Calculated properties

| Formula | Symmetry | Functional | Result |
|---|---|---|---|
| ScMgRh2 | Fm-3m | PBEsol | density ρ 7.45 g/cm³; Fermi-level density of states 0.45 per eV per atom |
| YPtN | F-43m | r2SCAN+D4 | density ρ 10.54 g/cm³; E_compound − E_competing phases 841 meV/atom; Fermi-level density of states 0.24 per eV per atom |